{"compound": "Ga₂Pt₂TaSc", "space_group": "Pmc2₁, no. 26", "method": "r²SCAN+rVV10", "remark": "doubtful: it includes the strain energy of another functional's geometry", "E_f [eV atom⁻¹]": -0.81}
{"compound": "RuLaSr₂O₆", "space_group": "R3̄, no. 148", "method": "LAK", "remark": "doubtful: it includes the strain energy of another functional's geometry", "E_f [eV atom⁻¹]": -2.74}
{"compound": "CaSbBr", "space_group": "Fmmm, no. 69", "method": "DFT (PBE)", "E_f [eV atom⁻¹]": -1.12}
{"compound": "PtCoSi₂", "space_group": "Pm, no. 6", "method": "PET-OMat-S (machine-learned potential)", "E_f [eV atom⁻¹]": -0.61}